Simulation summary

| formula | space group | theory | interband ε2 (0.5 eV) | interband ε2 (0.75 eV) | interband ε2 (1 eV) | interband ε2 (1.25 eV) | interband ε2 (1.5 eV) | interband ε2 (2 eV) |
|---|---|---|---|---|---|---|---|---|
| ZnV4C2S | P-6m2 | r2SCAN | 45 | 49 | 44 | 33 | 32 | 19 |
| Al5Mn2Zr | I4/mmm | r2SCAN | 49 | 31 | 36 | 34 | 24 | 24 |